DFT results

At the SevenNet-l3i5 (machine-learned potential) level, YAu5 (space group F-43m) shows a shear modulus (Hill average) of 23.44 GPa, a Young's modulus (Hill average) of 66.09 GPa, an elastic constant C11 of 141.2 GPa, an elastic constant C12 of 112.0 GPa, an elastic constant C44 of 32.23 GPa and a Poisson's ratio (Hill average) of 0.409.
At the DFT (PBEsol) level, Y3ScAl2N6 (space group C2/m) shows a shear modulus (Hill average) of 106.1 GPa, a Young's modulus (Hill average) of 262.6 GPa, an energy of mixing from Sc2AlN3 and Y2AlN3 in the C2/m structure of 40.31 meV/atom, a Poisson's ratio (Hill average) of 0.238, a longitudinal speed of sound in a polycrystal of 7.753 km/s and a transverse speed of sound in a polycrystal of 4.547 km/s.
At the MACE-MPA-0 (machine-learned potential) level, Ru3Co2Ni2 (space group Cm) shows a shear modulus (Hill average) of 125.8 GPa, a Young's modulus (Hill average) of 320.7 GPa, a Poisson's ratio (Hill average) of 0.274, a longitudinal speed of sound in a polycrystal of 6.257 km/s, a transverse speed of sound in a polycrystal of 3.489 km/s and an elastic Debye temperature of 500.3 K.
Experiment gives S (Fddd) a Young's modulus of 19.5 GPa and a Debye temperature of 165 K (for 0 to 10 K). Experiment gives S (amorphous, glassy) a Poisson's ratio of 0.379 (273 K). Experiment gives S (orthorhombic, Fddd) a shear modulus of 5.3 GPa (single crystal, 298 K, isotropic average). At the vdW-DF3-opt1 level, S (space group P3221) shows a shear modulus (Hill average) of 10.13 GPa, a Young's modulus (Hill average) of 25.89 GPa, a Poisson's ratio (Hill average) of 0.278, a longitudinal speed of sound in a polycrystal of 3.765 km/s, a transverse speed of sound in a polycrystal of 2.088 km/s and an elastic Debye temperature of 243.8 K.
At the SevenNet-l3i5 (machine-learned potential) level, Hf4C2AsTe (space group P-6m2) shows a shear modulus (Hill average) of 64.16 GPa, a Young's modulus (Hill average) of 170.6 GPa, an elastic constant C11 of 252.6 GPa, an elastic constant C12 of 118.1 GPa, an elastic constant C13 of 129.7 GPa and an elastic constant C33 of 239.0 GPa.
According to SevenNet-l3i5 (machine-learned potential), W2ReMoSn2 (space group Cmcm) has a shear modulus (Hill average) of 34.01 GPa, a Young's modulus (Hill average) of 94.19 GPa, a highest zone-centre vibration of the computed cell of 187.8 cm⁻¹, an energy of mixing from WMoSn and WReSn in the I4/mmm structure of 46.01 meV/atom, a Poisson's ratio (Hill average) of 0.385 and a longitudinal speed of sound in a polycrystal of 3.783 km/s.
According to PET-OMat-S (machine-learned potential), Zn3Al3AsP2S3 (space group Cm) has a shear modulus (Hill average) of 39.29 GPa, a Young's modulus (Hill average) of 99.44 GPa, a highest zone-centre vibration of the computed cell of 440.8 cm⁻¹, an energy of mixing from ZnAlAsS and ZnAlPS in the R3m structure of -0.112 meV/atom, a Poisson's ratio (Hill average) of 0.266 and a longitudinal speed of sound in a polycrystal of 6.047 km/s.
At the SevenNet-l3i5 (machine-learned potential) level, TaNbN2 (space group Imm2) shows a shear modulus (Hill average) of 152.2 GPa, a Young's modulus (Hill average) of 387.0 GPa, a Poisson's ratio (Hill average) of 0.272, a longitudinal speed of sound in a polycrystal of 6.527 km/s, a transverse speed of sound in a polycrystal of 3.655 km/s and an elastic Debye temperature of 544.6 K.